{"formula": "NiRh2Se4", "sg": "C2/m", "case": "(001) surface, ending in half a plane of Se over half a plane of Ni, half a plane of Se and Rh", "xc": "r2SCAN", "tensile surface stress averaged over directions [N/m]": 1.3}
{"formula": "In3PO4", "sg": "P63", "case": "F on O's site, site 6c at 0.13 0.55 0.62", "xc": "r2SCAN with HSE06 band edges", "zero phonon line (hole capture at charge 0) [eV]": 1.03, "relaxation energy (hole capture at charge 0) [eV]": 0.41, "mean phonon energy (hole capture at charge 0) [meV]": 25, "lower bound on the Huang Rhys factor (hole capture at charge 0)": 16.6, "classical barrier to nonradiative capture (hole capture at charge 0) [eV]": 0.23, "emission peak if radiative (hole capture at charge 0) [eV]": 0.62}